MACE-MPA-0 (machine-learned potential) run on rhombohedral Sc2CaSnO6 (space group #146) finished: bulk modulus B = 145 GPa
PBEsol run on Be2SnSiP4 (space group I-4) finished: bulk modulus B = 87 GPa
PBEsol run on tetragonal LaPdP (space group #109) finished: bulk modulus B = 116 GPa
PBEsol run on Ga2Al2N3P (space group Cmm2) finished: bulk modulus B = 151 GPa